DFT results

With r2SCAN+rVV10, we obtain for C9H10N4S2 [P-1] an elastic modulus c45 of 1.3 GPa, an elastic modulus c46 of -3.1 GPa and an elastic modulus c56 of 0.2 GPa.

Calculations on GaO6SbSr2 [Fm-3m] with r2SCAN yield an elastic modulus c11 of 289 GPa, an elastic modulus c12 of 113 GPa and an elastic modulus c44 of 117 GPa.

Calculations on CsCu3O2 [P-3m1] with r2SCAN yield an elastic modulus c11 of 44.0 GPa, an elastic modulus c12 of 19.1 GPa, an elastic modulus c13 of 11.8 GPa, an elastic modulus c33 of 26.2 GPa, an elastic modulus c44 of 7.7 GPa and an elastic modulus c14 of 0.7 GPa.

Calculations on ferric molybdate (Fe2Mo3O12) [P-1] with r2SCAN+U yield an elastic modulus c45 of 1.3 GPa, an elastic modulus c46 of 2.7 GPa and an elastic modulus c56 of -2.6 GPa.

Calculations on F11Fe6O [P1] with r2SCAN+U yield an elastic modulus c44 of 32.4 GPa, an elastic modulus c55 of 53.3 GPa, an elastic modulus c66 of 68.5 GPa, an elastic modulus c14 of 3.9 GPa, an elastic modulus c15 of -1.8 GPa and an elastic modulus c16 of -1.8 GPa.

Calculations on V5CrMn6 [Immm] with r2SCAN yield an elastic modulus c44 of 87.6 GPa, an elastic modulus c55 of 75.9 GPa and an elastic modulus c66 of 89.3 GPa.

Calculations on Fe3Ni2O24P6Ti [R3] with r2SCAN+U yield an elastic modulus c11 of 235 GPa, an elastic modulus c12 of 110 GPa, an elastic modulus c13 of 79.8 GPa, an elastic modulus c33 of 193 GPa, an elastic modulus c44 of 45.8 GPa and an elastic modulus c14 of 0.9 GPa.

With r2SCAN, we obtain for NdRuSi2 [P21/m] an elastic modulus c44 of 72.0 GPa, an elastic modulus c55 of 65.7 GPa, an elastic modulus c66 of 81.2 GPa, an elastic modulus c15 of -13.9 GPa, an elastic modulus c25 of 22.1 GPa and an elastic modulus c35 of -19.1 GPa.

With r2SCAN, we obtain for VMo4 [C2/m] an elastic modulus c44 of 126 GPa, an elastic modulus c55 of 140 GPa, an elastic modulus c66 of 121 GPa, an elastic modulus c15 of 18.6 GPa, an elastic modulus c25 of -32.7 GPa and an elastic modulus c35 of 13.1 GPa.

With r2SCAN+rVV10, we obtain for HgInAsSe [R3m] an elastic modulus c11 of 86.6 GPa, an elastic modulus c12 of 39.6 GPa, an elastic modulus c13 of 38.0 GPa, an elastic modulus c33 of 101 GPa, an elastic modulus c44 of 18.1 GPa and an elastic modulus c14 of -8.3 GPa.

With r2SCAN, we obtain for RbNbO3 [P-1] an elastic modulus c24 of 11.1 GPa, an elastic modulus c25 of -5.4 GPa, an elastic modulus c26 of -12.7 GPa, an elastic modulus c34 of 10.1 GPa, an elastic modulus c35 of 4.4 GPa and an elastic modulus c36 of -0.7 GPa.

Calculations on SrCo2O4 [P21/m] with r2SCAN+U yield an elastic modulus c11 of 364 GPa, an elastic modulus c12 of 76.7 GPa, an elastic modulus c13 of 110 GPa, an elastic modulus c22 of 357 GPa, an elastic modulus c23 of 76.1 GPa and an elastic modulus c33 of 283 GPa.

With r2SCAN, we obtain for Pd(BF4)F [P4/n] an elastic modulus c16 of -7.2 GPa.

Calculations on K4Ni(N3)6·2H2O [P-1] with r2SCAN yield an elastic modulus c24 of -8.7 GPa, an elastic modulus c25 of 2.0 GPa, an elastic modulus c26 of -1.0 GPa, an elastic modulus c34 of 2.0 GPa, an elastic modulus c35 of -0.3 GPa and an elastic modulus c36 of 0.3 GPa.

With r2SCAN, we obtain for Al3Er2Ge4 [Cmce] an elastic modulus c44 of 61.2 GPa, an elastic modulus c55 of 43.2 GPa and an elastic modulus c66 of 47.7 GPa.

Calculations on Co2CsS2 [I4/mmm] with r2SCAN yield an elastic modulus c11 of 104 GPa, an elastic modulus c12 of 17.4 GPa, an elastic modulus c13 of 31.9 GPa, an elastic modulus c33 of 75.5 GPa, an elastic modulus c44 of 29.2 GPa and an elastic modulus c66 of 28.5 GPa.